Calculated properties

[DFT-PBEsol] FeNb2O3 (P4/mmm): total magnetic moment per atom = 0.00 μ_B/atom
[DFT-r2SCAN] TiNbCuZnGa4 (P4/mmm): total magnetic moment per atom = 0.00 μ_B/atom
[DFT-r2SCAN] KTlZnB2O5 (P-1): total magnetic moment per atom = 0.00 μ_B/atom
[DFT-r2SCAN] Ti₅AlPb₂ (P4/mmm, no. 123): total magnetic moment per atom = 0.00 μ_B/atom